rhombohedral Na2BiNbO6 (sodium bismuth niobium oxide) in R3, rhombohedral by DFT-PBEsol -> average volume per atom 12.4 A^3/atom